DFT results

## Pt(111)/w-Al0.67Sc0.33N(0001)/Pt(111) capacitor in short circuit, 8 cation planes thick, ordered alloy with zigzag chains of the rarer cation, fcc Pt strained to fit the film, abrupt single-domain model, polarized from bottom to top, with one N vacancy in the layer of cation plane 2 from the bottom, one per 55 Å², neutral cell, planes counted from the interface that the polarization points away from
r2SCAN+rVV10 results
remark: not checked against measurements
layer-projected DOS at the Fermi energy, cation layer 7: 0.010 per eV per cation
layer-projected DOS at the Fermi energy, cation layer 8: 0.018 per eV per cation